crystal; case; functional; H···C separation in the nascent bond [angstrom]; forming-bond H-C Mayer BO
transition state of the gas-phase protolysis Pt(CH3)3Cp + N2H4 → Pt(NH2NH)(CH3)3 + CpH; singlet PES; ωB97X-D3(BJ); 1.32; 0.58
transition state of the gas-phase protolysis Ru(C2H5)Cp(CO)2 + CH3SH → Ru(C2H5)(CH3S)(CO)2 + CpH; singlet PES; ωB97X-D3(BJ); 1.41; 0.42
the transition state of the gas-phase protolysis Mo(CH2CHCH2)Cp(CO)2 + CH3CH(CH3)OH → Mo(CH3CH(CH3)O)Cp(CO)2 + CH3CHCH2; singlet path; ωB97X-D3(BJ); 1.35; 0.58